Computed values

Al (Fm-3m) by revPBE+D3(BJ) => average DOS within approximately ±0.4 eV of the Fermi level 0.388 states/eV per atom
beryllium tin phosphide BeSnP2, thin (110)-oriented layer, about 10 Å thick, orientation given in the ordered crystal's axes, with antimony in place of the outermost phosphorus by PBEsol => IP 4.6 eV
4H-cadmium iodide, two-dimensional structure, 2-layer slab by PBE+D3(BJ) => effective mass of electrons 0.46 m_e
Ga4Se3S (P3m1), Si substituting for Ga (site 3 of 4), 25% Si by PBE0 => calculated energy gap between occupied and unoccupied states 0.000 eV